Calculated properties

PET-OMAD-S (machine-learned potential) run on ZrMo5N6 (C2/m) finished: V/N = 10.1 Å3/atom
revTPSS run on YScB2S6 (R-3) finished: formation energy from the elements = -1.16 eV/atom